Computed values

Task: estimate the GGA-PBEsol result for nitrogen-site fluorine in In1 N1 (defect charge of +2) (remark: the host's gap nearly or wholly closes in this functional).
Answer: F–In bond-stretching force constant (3 nearest In neighbours) 0.5 eV/Å² and F–In stretching force constant for the 4th nearest In atom 0.0 eV/Å²

Q: What does r²SCAN give for F on P's site in zinc-blende InP (space group F-43m) (neutral, F relaxed off the site, like an interstitial beside a vacancy) (remark: rough, as an atom is too loosely held to be harmonic)?
A: The F–In stretching force constant for the 2 nearest In atoms among the neighbors of F and of its initial site is 3.9 eV/Å², the k_stretch(F–In) for the 3rd closest In to F among those adjacent to it or to its initial site is -0.2 eV/Å² and the longitudinal spring constant between fluorine and its 4th nearest indium atom among the neighbors of its relaxed and initial positions is -0.2 eV/Å².